Calculated properties

Compound; Space group; Case; Method; Remark; Result
CaTcO3; Pnma; for T = 600 K; r2SCAN; -; "50% quantile of the κL-weighted phonon frequency distribution 92 cm^-1; 90% quantile of the κL-weighted phonon frequency distribution 333 cm^-1"
Hg2GeSiAs4; I-4; -; r²SCAN + spin-orbit coupling; The undoped crystal's own electrons and holes change the coefficient by 10 μV/K or more up to 10¹⁹ per cm³ at 300 K, up to 10¹⁹ at 600 K and up to 10²⁰ at 900 K, and the second set's often at heavier doping and lower temperature too. Those values, of which some even have their sign reversed, hang on the gap, and on giving electrons and holes the same relaxation time. r2SCAN usually makes a gap too narrow; "undoped Seebeck coefficient at 300 K in the density-of-states scattering model -118 μV K⁻¹; undoped Seebeck coefficient at 600 K in the density-of-states scattering model -74 μV K⁻¹; undoped Seebeck coefficient at 900 K in the density-of-states scattering model -51 μV K⁻¹"